{"compound": "theta-Al2O3", "system": "Hf_Al-N_O associate, charge -1, spin 1/2, on the Al site with 6 O at a mean 1.93 Å and the O site with 4 Al at a mean 1.93 Å, about Cs symmetry, nucleus: Al with 6 O at 1.80 to 1.97 Å, 3.06 Å from the atom with the most spin, mean of 2 alike", "method": "PBEsol on HSE06 geometries", "²⁷Al quadrupolar coupling constant [MHz]": -4.48, "N↑ − N↓ in the atom's Voronoi cell [electrons]": 0.011}
{"compound": "otherwise H-covered Si(001)-2×1", "system": "band of the symmetric Ge-H stretch of GeH3 bonded to Ge (one mode per cell) at the reacting site after the step Ge2H6(g) → Ge2H5* + H* (at the two atoms of one dimer (bare Si and bare Si)), 2.4 nm² cell", "method": "DFT-PBEsol", "remark": "not checked against measurements; the product may have lower forms", "integrated IR absorption intensity per cell, polarised along the surface normal [km/mol]": 7.9}
{"compound": "wurtzite ZnO", "space_group": "P63mc", "system": "Tc on Zn's site, charge +3, spin 1, about C3v symmetry, nucleus: O with 1 Tc at 1.98 Å and 3 Zn at 2.09 Å, 1.98 Å from the atom with the most spin", "method": "PBEsol on HSE06 geometries", "¹⁷O hyperfine coupling (A_xx + A_yy + A_zz)/3 [MHz]": -1.46, "anisotropic part b of the ¹⁷O hyperfine interaction (A∥ = a_iso + 2b) [MHz]": 4.80, "nuclear quadrupole coupling constant of ¹⁷O [MHz]": -2.00, "N↑ − N↓ in the atom's Voronoi cell [electrons]": 0.123}
{"compound": "a shorted capacitor of polar (Pca21) HfO2 (001) between W(110) electrodes", "system": "8 cation planes thick, bcc W strained to fit the film, abrupt single-domain model, polarization counted from cubic fluorite, with 1/2 O removed for each outermost cation at its top interface, polarized toward the top interface", "method": "TASK on r2SCAN+rVV10 geometries", "remark": "not checked against measurements", "E_z in the film (+z along the out-of-plane polarization) [MV/cm]": -1.7}
{"compound": "amorphous mixed oxide of indium, gallium and zinc in the atomic proportions 2:3:1", "system": "O atom (bonded to 1 In and 2 Ga at 1.82 to 2.25 Å), sample 3, generated by quenching, no defect introduced", "method": "DFT-r2SCAN", "remark": "such values missed their lab check; a learned potential made the glass", "¹⁷O QCC (C_Q) [MHz]": 5.51, "EFG asymmetry parameter η": 0.51}
{"compound": "(21-31) twin boundary in hcp zirconium", "method": "DFT-r2SCAN", "remark": "not checked against measurements", "single-crystal cleavage work parallel to the boundary planes [J m-2]": 3.59}
{"compound": "a (001) superlattice of anatase TiO2 and SnO2", "system": "2 and 1 cation planes in turn, stress-free, space group I41/amd, the ideal anatase cell's axes a ≤ b", "method": "DFT (LDA)", "remark": "the same calculation in r2SCAN+rVV10 missed its lab check", "polar soft-mode frequency ω_SM along a [1/cm]": 130, "b-axis soft-mode frequency [1/cm]": 130, "frequency of the c-polarised soft phonon [1/cm]": 406, "soft-mode fraction of the ionic dielectric constant along a": 0.42, "relative contribution of the soft mode to the lattice dielectric constant along b": 0.42, "fractional soft-mode contribution to ε_ion along c": 0.79}
{"compound": "Al/Co-terminated CoAl(110) with one Co atom 4.1 Å below the surface replaced by Zr", "method": "rev-vdW-DF2", "height of the zirconium atom over the uppermost atoms of the pristine surface [angstrom]": -3.97, "displacement Δr of Zr from its nominal lattice site [angstrom]": 0.17, "shortest d(Zr–Al) [angstrom]": 2.63, "shortest d(Zr–Co) [angstrom]": 2.67, "net Bader charge of Zr [e]": 0.82, "maximum displacement of the host atoms [angstrom]": 0.35}
{"compound": "amorphous mixed oxide of indium, gallium and zinc in the atomic proportions 1:3:6", "system": "O atom (neighbours Ga at 1.78 Å (which has 4 O), Zn at 1.96 Å (3 O), In at 2.12 Å (5 O); 2.52 Å from the defect) at an O vacancy with one H 2.4 Å away (charge -1; as H on metal; the missing O was bonded to 2 In, 1 Ga and 1 Zn; the metals nearest to the vacant site are In at 1.7 Å, Ga at 1.9 Å, Zn at 2.3 Å, In at 2.6 Å and Zn at 3.4 Å)", "method": "LAK ΔSCF on r2SCAN geometries", "remark": "not checked against measurements; a learned potential made the glass; it may ionize in a larger cell; metals trap two of the electrons, and in HSE06 such forms are almost never as stable as charge +1; without the cell's charged background, about 0.2 eV higher per unit of positive charge", "O 1s core-level binding energy shift relative to the O average in the defect-free film [eV]": -0.28}
{"compound": "hydroxylated α-cristobalite SiO2(101) (single silanols, 4.9 OH/nm²)", "system": "band of the O-H stretch of hydrogen-bonded OH bonded to Si (one mode per cell) at the reacting site after the step O-HfCl3* + MeOH → O-HfCl2(OMe)* + HCl (earlier: HfCl4 binds at O-H and loses Cl as HCl), 1.6 nm² per periodic cell", "method": "rev-vdW-DF2", "remark": "such values missed their lab check in r2SCAN+rVV10; the product may have lower forms", "harm. freq. [1/cm]": 3277}
{"compound": "amorphous In-Ga oxide (In:Ga = 1:1)", "system": "Ga atom (bonded to 4 O; 3.04 Å from the defect) at an O vacancy holding one H (charge -1; as H on metal; the missing O was bonded to 1 In and 3 Ga; nearest metals In at 1.5 Å, Ga at 1.7 Å, Ga at 2.1 Å, Ga at 2.7 Å and Ga at 3.0 Å)", "method": "DFT-r2SCAN", "remark": "not checked against measurements; a learned potential made the glass; metals trap two of the electrons, and in HSE06 such forms are almost never as stable as charge +1; includes a lasting rearrangement of the glass; without the cell's charged background, about 0.2 eV higher per unit of positive charge; with the core hole its sign may differ", "initial-state chemical shift of the Ga 1s binding energy from its mean in the defect-free film [eV]": 0.10, "Ga 1s BE shift (initial state only, same atom, defective minus pristine) [eV]": -0.07}
{"compound": "pristine RuAl (110) facet", "system": "surface Ru atom (bonded to 6 Al and 4 Ru, and to 2 C of the adsorbate; 0.2 Å above the adsorbate-free surface's top heavy atom; one of 2 alike) beside intact adsorbed RuCp2, adsorbate coverage of 1.00 per nm²", "method": "r2SCAN+rVV10", "remark": "partly dissociated, with a bond stretched by over 18%; at best metastable, as a reacted form is lower", "minimum bond distance r_min(Ru–Al) [angstrom]": 2.54, "Ru-Al bond length (max) [angstrom]": 2.72, "shortest Ru–Ru bond length [angstrom]": 2.93, "maximum bond distance r_max(Ru–Ru) [angstrom]": 3.16, "shortest surface–adsorbate Ru–C distance [angstrom]": 2.16, "maximum Ru–C bond distance to the adsorbate [angstrom]": 2.29}